## alpha-gallium(III) oxide in R$\bar{3}$c, Ca-on-Ga substitution
DD-RSH-CAM results
nearest-neighbour distance d$_{NN}$ of Ca (neighbour: O), charge +2: 2.17 Å
off-center displacement of Ca (charge state +2): 0.17 Å
nearest-neighbour distance d$_{NN}$ of Ca (neighbour: O), charge +1: 2.13 Å
off-center displacement of Ca (charge state +1): 0.16 Å
nearest-neighbour distance d$_{NN}$ of Ca (neighbour: O), charge -1: 2.13 Å
off-center displacement of Ca (charge state -1): 0.17 Å